{"formula": "ZrO2, polar orthorhombic phase (Pca21)", "case": "(001) film, biaxial in-plane strain of -2%", "xc": "r²SCAN+rVV10", "mean Bader charge of Zr [e]": 2.69, "mean Bader charge of O [e]": -1.34}